{"compound": "titanium mononitride (TiN)", "space_group": "#225", "system": "ordered alloy with S substituting for 1 of 8 N atoms, neutral Ti8N7S cell of symmetry Fm-3m, in tension along [100], other stresses relaxed", "method": "r2SCAN", "lateral strain ε_lat parallel to [010] at 15% axial extension [%]": -2.2, "lateral strain ε_lat parallel to [010] at 17.5% axial extension [%]": -2.5, "lateral strain ε_lat parallel to [010] at 20% axial extension [%]": -2.8}
{"compound": "rhombohedral antimony(III) telluride (Sb2Te3)", "space_group": "#166", "system": "tetradymite structure, tensile strain along [10-10], remaining stress components zero", "method": "r2SCAN+rVV10", "remark": "past the first instability in r2SCAN+rVV10", "transverse strain perpendicular to the loading direction and to [-12-10] at 7.5% tensile strain [%]": -3.9, "transverse strain perpendicular to the loading direction and to [-12-10] at 10% tensile strain [%]": -5.6, "transverse strain perpendicular to the loading direction and to [-12-10] at 11.2% tensile strain [%]": -6.4, "transverse strain perpendicular to the loading direction and to [-12-10] at 12.5% tensile strain [%]": -7.3, "transverse strain perpendicular to the loading direction and to [-12-10] at 15% tensile strain [%]": -9.0, "transverse strain perpendicular to the loading direction and to [-12-10] at 17.5% tensile strain [%]": -10.7}
{"compound": "cubic trinickel aluminide (Ni3Al)", "space_group": "#221", "system": "L1_2 phase, under uniaxial tensile stress along [100]", "method": "PBEsol", "remark": "past the first instability in PBEsol", "lateral strain ε_lat parallel to [010] at 27.5% axial extension [%]": -5.6, "lateral strain ε_lat parallel to [010] at 30% axial extension [%]": -5.7, "lateral strain ε_lat parallel to [010] at 32.5% axial extension [%]": -5.9, "lateral strain ε_lat parallel to [010] at 35% axial extension [%]": -6.1, "lateral strain ε_lat parallel to [010] at 37.5% axial extension [%]": -6.3, "lateral strain ε_lat parallel to [010] at 40% axial extension [%]": -6.4}
{"compound": "hexagonal beryllium (Be)", "space_group": "#194", "system": "[2-1-10] tensile deformation with full transverse and shear relaxation", "method": "r2SCAN", "transverse strain perpendicular to the loading direction and to [0001] at 13.8% tensile strain [%]": -3.8, "transverse strain perpendicular to the loading direction and to [0001] at 14.4% tensile strain [%]": -4.3}
{"compound": "cubic silicon carbide (SiC)", "space_group": "#216", "system": "[210] tensile deformation with full transverse and shear relaxation", "method": "r2SCAN", "lateral strain ε_lat parallel to [001] at 30% axial extension [%]": -11.4, "lateral strain ε_lat parallel to [001] at 32.5% axial extension [%]": -12.7, "lateral strain ε_lat parallel to [001] at 35% axial extension [%]": -13.8}
{"compound": "hexagonal hafnium diboride (HfB2)", "space_group": "#191", "system": "AlB2 prototype, [2-1-10] tensile loading, all other stresses zero", "method": "r2SCAN", "lateral strain ε_lat parallel to [0001] at 1% axial extension [%]": -0.3, "lateral strain ε_lat parallel to [0001] at 2.5% axial extension [%]": -0.6, "lateral strain ε_lat parallel to [0001] at 5% axial extension [%]": -1.2, "lateral strain ε_lat parallel to [0001] at 7.5% axial extension [%]": -1.7, "lateral strain ε_lat parallel to [0001] at 10% axial extension [%]": -2.4}
{"compound": "CuAl2", "space_group": "I4/mcm", "system": "C16 structure, in tension along [110], other stresses relaxed", "method": "r2SCAN", "remark": "the structure may change to another form before the highest stress; past the first instability in r2SCAN", "lateral strain ε_lat parallel to [001] at 15% axial extension [%]": -0.9, "lateral strain ε_lat parallel to [001] at 17.5% axial extension [%]": -0.7, "lateral strain ε_lat parallel to [001] at 20% axial extension [%]": -0.3, "lateral strain ε_lat parallel to [001] at 22.5% axial extension [%]": -0.4, "lateral strain ε_lat parallel to [001] at 25% axial extension [%]": -1.2, "lateral strain ε_lat parallel to [001] at 26.2% axial extension [%]": -1.4}
{"compound": "cubic copper iodide (CuI)", "space_group": "#216", "system": "[100] tensile deformation with full transverse and shear relaxation", "method": "r2SCAN", "transverse strain perpendicular to the loading direction and to [010] at 1% tensile strain [%]": -0.4, "transverse strain perpendicular to the loading direction and to [010] at 2.5% tensile strain [%]": -1.0, "transverse strain perpendicular to the loading direction and to [010] at 5% tensile strain [%]": -1.9, "transverse strain perpendicular to the loading direction and to [010] at 7.5% tensile strain [%]": -2.8, "transverse strain perpendicular to the loading direction and to [010] at 10% tensile strain [%]": -3.6, "transverse strain perpendicular to the loading direction and to [010] at 12.5% tensile strain [%]": -4.4}